{"formula": "Hf2Ru6C", "sg": "Fm-3m", "case": "N replacing C (NC), 1 of 4 replaced", "xc": "AM05", "N(E) within ~0.4 eV of E_F [states/eV per atom]": 1.017}